DFT results

amorphous HfO2 with 6.7 F per nm², surface O atom (bonded to O and 3 Hf; 4.7 Å below the adsorbate-free surface's top heavy atom; one of 2 alike) beside reacted F2 (split into 2 × F (on Hf)), coverage 0.84 per nm²
functional: r²SCAN on r²SCAN+rVV10 geometries
remark: one small patch, and a learned potential made the glass; the surface is metastable, as it has a lower form; other products may be lower; less sure, as electrons probably drifted into a level that the hole pulls down
atoms-in-molecules (AIM) charge on O with the core vacancy present and its charge counted: -0.41 e